Relaxed structures from a DFT study of these cases:
- the Cu-N pair (Cu on Ru's site and interstitial N) in Ru (P63/mmc); 96-site supercell
- Cu on Ru's site in Ru (P63/mmc); 96-site supercell
- interstitial N in Ru (P63/mmc); 96-site supercell

They can include metastable forms, forms that only their symmetry keeps from distorting, and reference structures, such as a clean host or a free molecule. Many lattices were held, and may come from another functional. Learned potentials proposed many of the starting structures, and made any amorphous part.

A supercell with Cu in place of Ru and interstitial N (1 Cu, 1 N and 95 Ru atoms), relaxed in r2SCAN:
97
Lattice="10.8325 0 0 -5.4162 9.3812 0 0 0 12.8055" pbc="T T T"
N 0 0.016 0.008
Ru 2.749 1.587 1.093
Ru 5.416 1.552 1.067
Ru 8.084 1.587 1.093
Cu 0 1.69 1.133
Ru -1.361 3.924 1.071
Ru 1.361 3.924 1.071
Ru 4.057 3.91 1.066
Ru 6.775 3.91 1.066
Ru 5.416 6.217 1.096
Ru -2.703 6.251 1.067
Ru 0 6.257 1.07
Ru 2.703 6.251 1.067
Ru -3.967 8.555 1.099
Ru -1.366 8.595 1.069
Ru 1.366 8.595 1.069
Ru 3.967 8.555 1.099
Ru 1.354 0.79 3.229
Ru 4.067 0.782 3.209
Ru 6.766 0.782 3.209
Ru 9.479 0.79 3.229
Ru 0 3.133 3.239
Ru 2.708 3.132 3.199
Ru 5.416 3.125 3.199
Ru 8.125 3.132 3.199
Ru -1.355 5.475 3.206
Ru 1.355 5.475 3.206
Ru 4.06 5.466 3.21
Ru 6.772 5.466 3.21
Ru -2.7 7.81 3.22
Ru 0 7.822 3.204
Ru 2.7 7.81 3.22
Ru 5.416 7.821 3.217
Ru 0 1.565 5.329
Ru 2.712 1.564 5.334
Ru 5.416 1.566 5.338
Ru 8.12 1.564 5.334
Ru -1.355 3.915 5.34
Ru 1.355 3.915 5.34
Ru 4.062 3.906 5.332
Ru 6.77 3.906 5.332
Ru -2.705 6.252 5.341
Ru 0 6.255 5.332
Ru 2.705 6.252 5.341
Ru 5.416 6.255 5.333
Ru -4.06 8.599 5.335
Ru -1.351 8.601 5.338
Ru 1.351 8.601 5.338
Ru 4.06 8.599 5.335
Ru 1.356 0.783 7.47
Ru 4.066 0.783 7.467
Ru 6.766 0.783 7.467
Ru 9.477 0.783 7.47
Ru 0 3.133 7.469
Ru 2.707 3.132 7.461
Ru 5.416 3.129 7.474
Ru 8.125 3.132 7.461
Ru -1.352 5.473 7.471
Ru 1.352 5.473 7.471
Ru 4.061 5.47 7.465
Ru 6.771 5.47 7.465
Ru -2.705 7.817 7.468
Ru 0 7.817 7.469
Ru 2.705 7.817 7.468
Ru 5.416 7.821 7.47
Ru 0 1.572 9.589
Ru 2.72 1.574 9.577
Ru 5.416 1.562 9.601
Ru 8.112 1.574 9.577
Ru -1.357 3.913 9.603
Ru 1.357 3.913 9.603
Ru 4.057 3.912 9.605
Ru 6.776 3.912 9.605
Ru 5.416 6.249 9.577
Ru -2.706 6.251 9.594
Ru 0 6.255 9.61
Ru 2.706 6.251 9.594
Ru -4.057 8.599 9.589
Ru -1.349 8.6 9.599
Ru 1.349 8.6 9.599
Ru 4.057 8.599 9.589
Ru 1.444 0.841 11.706
Ru 4.049 0.785 11.735
Ru 6.783 0.785 11.735
Ru 9.388 0.841 11.706
Ru 2.704 3.113 11.742
Ru 5.416 3.126 11.733
Ru 8.128 3.113 11.742
Ru 0 3.15 11.716
Ru -1.358 5.47 11.738
Ru 1.358 5.47 11.738
Ru 4.071 5.481 11.737
Ru 6.761 5.481 11.737
Ru 5.416 7.721 11.727
Ru -2.672 7.794 11.714
Ru 0 7.825 11.737
Ru 2.672 7.794 11.714

A supercell with Cu in place of Ru and interstitial N (1 Cu, 1 N and 95 Ru atoms), relaxed in r2SCAN:
97
Lattice="10.8325 0 0 -5.4162 9.3812 0 0 0 12.8055" pbc="T T T"
Cu 0 1.527 1.041
Ru -1.456 3.848 1.033
Ru 1.456 3.848 1.033
Ru -2.747 6.282 1.043
Ru 2.747 6.282 1.043
Ru 0 6.366 1.034
Ru 2.723 1.572 1.064
Ru 5.416 1.563 1.064
Ru 8.109 1.572 1.064
Ru 4.052 3.906 1.065
Ru 6.78 3.906 1.065
Ru 5.416 6.253 1.069
Ru -4.054 8.601 1.07
Ru -1.343 8.592 1.066
Ru 1.343 8.592 1.066
Ru 4.054 8.601 1.07
N 0 4.668 2.125
Ru 1.345 0.791 3.222
Ru 4.061 0.779 3.201
Ru 6.772 0.779 3.201
Ru 9.488 0.791 3.222
Ru 0 3 3.231
Ru 2.741 3.104 3.218
Ru 5.416 3.133 3.203
Ru 8.091 3.104 3.218
Ru -1.452 5.529 3.234
Ru 1.452 5.529 3.234
Ru 4.051 5.478 3.206
Ru 6.781 5.478 3.206
Ru -2.705 7.806 3.205
Ru 2.705 7.806 3.205
Ru 5.416 7.819 3.2
Ru 0 7.854 3.228
Ru 2.711 1.558 5.337
Ru 5.416 1.564 5.332
Ru 8.121 1.558 5.337
Ru -1.358 3.904 5.347
Ru 1.358 3.904 5.347
Ru 4.064 3.904 5.341
Ru 6.768 3.904 5.341
Ru 5.416 6.255 5.336
Ru -4.057 8.598 5.336
Ru -1.355 8.603 5.341
Ru 1.355 8.603 5.341
Ru 4.057 8.598 5.336
Ru 0 1.547 5.358
Ru -2.718 6.258 5.36
Ru 0 6.259 5.35
Ru 2.718 6.258 5.36
Ru 1.357 0.777 7.476
Ru 4.063 0.783 7.469
Ru 6.769 0.783 7.469
Ru 9.476 0.777 7.476
Ru 0 3.124 7.467
Ru 2.709 3.122 7.471
Ru 5.416 3.124 7.469
Ru 8.123 3.122 7.471
Ru -1.356 5.472 7.471
Ru 1.356 5.472 7.471
Ru 4.065 5.473 7.473
Ru 6.767 5.473 7.473
Ru -2.711 7.82 7.473
Ru 0 7.819 7.471
Ru 2.711 7.82 7.473
Ru 5.416 7.82 7.469
Ru 0 1.56 9.605
Ru 2.711 1.559 9.602
Ru 5.416 1.565 9.603
Ru 8.121 1.559 9.602
Ru -1.355 3.91 9.605
Ru 1.355 3.91 9.605
Ru 4.063 3.907 9.601
Ru 6.769 3.907 9.601
Ru -2.711 6.257 9.602
Ru 0 6.254 9.604
Ru 2.711 6.257 9.602
Ru 5.416 6.261 9.606
Ru -4.062 8.597 9.609
Ru -1.356 8.602 9.603
Ru 1.356 8.602 9.603
Ru 4.062 8.597 9.609
Ru 1.348 0.785 11.719
Ru 4.064 0.781 11.735
Ru 6.769 0.781 11.735
Ru 9.485 0.785 11.719
Ru 0 3.115 11.702
Ru 2.719 3.117 11.717
Ru 5.416 3.131 11.731
Ru 8.114 3.117 11.717
Ru -1.36 5.476 11.724
Ru 1.361 5.476 11.724
Ru 4.067 5.476 11.729
Ru 6.765 5.476 11.729
Ru -2.712 7.823 11.732
Ru 0 7.825 11.715
Ru 2.712 7.823 11.732
Ru 5.416 7.821 11.751

A supercell with Cu in place of Ru and interstitial N (1 Cu, 1 N and 95 Ru atoms), relaxed in r2SCAN:
97
Lattice="10.8325 0 0 -5.4162 9.3812 0 0 0 12.8055" pbc="T T T"
Cu 0.03 1.581 1.116
Ru 2.716 1.564 1.069
Ru 5.408 1.567 1.086
Ru 8.123 1.575 1.092
Ru -1.351 3.917 1.076
Ru 1.358 3.916 1.069
Ru 4.063 3.91 1.069
Ru 6.772 3.915 1.076
Ru 2.707 6.245 1.086
Ru -2.707 6.255 1.061
Ru -0.001 6.254 1.072
Ru 5.422 6.252 1.076
Ru -4.054 8.598 1.076
Ru -1.355 8.598 1.072
Ru 1.352 8.598 1.08
Ru 4.072 8.592 1.092
Ru 1.355 0.784 3.225
Ru 4.061 0.783 3.203
Ru 6.768 0.784 3.2
Ru 9.487 0.787 3.222
Ru 0.002 3.126 3.225
Ru 2.708 3.127 3.191
Ru 5.414 3.131 3.207
Ru 8.127 3.132 3.197
Ru -1.356 5.476 3.201
Ru 1.354 5.471 3.203
Ru 4.064 5.468 3.207
Ru 6.775 5.475 3.206
Ru -2.706 7.814 3.201
Ru 0 7.818 3.201
Ru 2.709 7.815 3.2
Ru 5.422 7.818 3.197
Ru 0.004 1.566 5.327
Ru 2.711 1.564 5.334
Ru 5.413 1.566 5.335
Ru 8.123 1.565 5.334
Ru -1.352 3.916 5.334
Ru 1.356 3.911 5.334
Ru 4.056 3.906 5.334
Ru 6.77 3.911 5.33
Ru 2.708 6.25 5.335
Ru -2.707 6.255 5.34
Ru -0.002 6.252 5.329
Ru 5.418 6.253 5.33
Ru -4.055 8.598 5.334
Ru -1.357 8.599 5.329
Ru 1.353 8.599 5.333
Ru 4.062 8.597 5.334
Ru 8.126 3.138 7.435
Ru -0.009 7.812 7.446
Ru 5.426 7.814 7.435
Ru 1.358 0.782 7.462
Ru 4.055 0.783 7.462
Ru 6.763 0.784 7.452
Ru 9.482 0.784 7.451
Ru 0.002 3.131 7.462
Ru 2.704 3.125 7.473
Ru 5.411 3.131 7.464
Ru -1.352 5.47 7.469
Ru 1.351 5.466 7.462
Ru 4.063 5.466 7.464
Ru 6.768 5.471 7.467
Ru -2.709 7.82 7.469
Ru 2.706 7.811 7.452
Ru 0.028 1.579 9.582
Ru 2.707 1.556 9.609
Ru 5.379 1.581 9.576
Ru 8.123 1.675 9.566
Ru -1.365 3.901 9.612
Ru 1.347 3.912 9.609
Ru 4.06 3.908 9.605
Ru 6.781 3.902 9.602
Ru 2.704 6.213 9.576
Ru -2.71 6.253 9.597
Ru 0.002 6.267 9.605
Ru 5.416 6.267 9.602
Ru 4.158 8.543 9.566
Ru -4.074 8.593 9.612
Ru -1.342 8.595 9.605
Ru 1.27 8.551 9.57
N 8.184 0.034 10.711
Ru 1.334 0.782 11.723
Ru 4.07 0.787 11.74
Ru -0.01 3.11 11.723
Ru 2.707 3.126 11.747
Ru 5.416 3.117 11.736
Ru -1.352 5.473 11.737
Ru 1.362 5.476 11.74
Ru 4.053 5.477 11.736
Ru 6.765 5.469 11.737
Ru -2.707 7.82 11.737
Ru 6.669 0.84 11.765
Ru 9.577 0.838 11.823
Ru 8.124 3.17 11.771
Ru 2.708 7.701 11.765
Ru -0.03 7.8 11.757
Ru 5.453 7.796 11.771
